Q: What does CHGNet 0.3.0+D3(BJ) (machine-learned potential) give for NiBr2 (nickel bromide) (space group R-3m) (+2.4% (0001) biaxial strain)?
A: The E(ε) − E(0) is 4.274 meV per atom and the average in-plane normal stress (+ tensile, − compressive) is 1.203 GPa.